First-principles data

C4H4N2O10V4Zn (Cmcm)
functional: r2SCAN+rVV10
magnetic polarization J: 0.083 T

Sc₂ZnIn (Fm3̄m)
functional: r2SCAN
magnetic polarization J: 0.022 T
spin polarization P at the Fermi energy: -1 %

Rb₃AmF₈ (I4/mmm)
functional: r2SCAN
magnetic polarization J: 0.20 T

Nb4MoRu3 (Pmmm)
functional: r2SCAN
magnetic polarization J: 0.021 T
spin polarization P at the Fermi energy: 10 %

CrRh6Pt (P4/mmm)
functional: r2SCAN
magnetic polarization J: 0.042 T
spin polarization P at the Fermi energy: 20 %

TlGaUCl₆ (P3̄1c)
functional: r2SCAN+U
magnetic polarization J: 0.075 T

HgRhTeO₆ (C2/c)
functional: r2SCAN
magnetic polarization J: 0.10 T

CrTi₆O₁₂ (P1̄)
functional: r2SCAN+U
magnetic polarization J: 0.36 T

Yb₃Cu₄Ge₄ (Immm)
functional: r2SCAN
magnetic polarization J: 0.062 T
spin polarization P at the Fermi energy: -65 %

Li₄CaCu₃F₁₂ (Im3̄)
functional: r2SCAN
magnetic polarization J: 0.18 T

MnNi3 (I4/mmm)
functional: r2SCAN
magnetic polarization J: 1.46 T
spin polarization P at the Fermi energy: -65 %
expt.: MnNi3 (L1_2, Pm-3m): saturation magnetisation 1 T

C₂₂H₃₂CoN₂O₁₀ (P1)
functional: r2SCAN+rVV10
magnetic polarization J: 0.063 T

Ti₅FeCo₄ (P4/mmm)
functional: r2SCAN
magnetic polarization J: 0.32 T
spin polarization P at the Fermi energy: 64 %

vivianite-type Co₃(PO₄)₂·8H₂O
functional: r2SCAN+U+rVV10
magnetic polarization J: 0.12 T

Ba₂CeUSe₆ (P2₁/c)
functional: r2SCAN+rVV10
magnetic polarization J: 0.004 T
spin polarization P at the Fermi energy: -11 %

Rb₂Cu₂PuTe₄ (C2/m)
functional: r2SCAN+rVV10
magnetic polarization J: 0.18 T
spin polarization P at the Fermi energy: 64 %

BaAgHgF6 (P1)
functional: r2SCAN
magnetic polarization J: 0.072 T

Cs₂CrS₃ (Cmce)
functional: r2SCAN+rVV10
magnetic polarization J: 0.12 T

Sr₈NiAu₂ (C2/m)
functional: r2SCAN
magnetic polarization J: 0.003 T
spin polarization P at the Fermi energy: 4 %

La₄Sn₂P (C2/m)
functional: r2SCAN
magnetic polarization J: 0.076 T
spin polarization P at the Fermi energy: 1 %

Cu₃OF₅ (P2₁)
functional: r2SCAN
magnetic polarization J: 0.24 T
spin polarization P at the Fermi energy: -81 %

Rb2Zn3PuF12 (R-3m)
functional: r2SCAN
magnetic polarization J: 0.17 T

K₄IrO₆ (R3̄c)
functional: r2SCAN
magnetic polarization J: 0.063 T

NiRhPt₁₄ (Amm2)
functional: r2SCAN
magnetic polarization J: 0.32 T
spin polarization P at the Fermi energy: -9 %

Hf₂TiFe₃ (P4/mmm)
functional: r2SCAN
magnetic polarization J: 0.030 T
spin polarization P at the Fermi energy: 39 %

GaPuF₆ (Fm3̄m)
functional: r2SCAN+U
magnetic polarization J: 0.40 T

KCr2Se4 (P2/m)
functional: r2SCAN+rVV10
magnetic polarization J: 0.35 T
spin polarization P at the Fermi energy: 65 %

HgIn2NpCl6 (R3)
functional: r2SCAN+U
magnetic polarization J: 0.095 T

Ti₂Mn₄Ga₃C₃ (C2/c)
functional: r2SCAN
magnetic polarization J: 0.83 T
spin polarization P at the Fermi energy: 7 %

KSbO3-type Bi₃Ru₃O₁₁
functional: r2SCAN
magnetic polarization J: 0.037 T
spin polarization P at the Fermi energy: -41 %

NiCrAsO₆ (P4₂nm)
functional: r2SCAN+U
magnetic polarization J: 0.42 T
spin polarization P at the Fermi energy: 100 %

Ba₂CaCoFe₂F₁₄ (C2/c)
functional: r2SCAN+U
magnetic polarization J: 0.30 T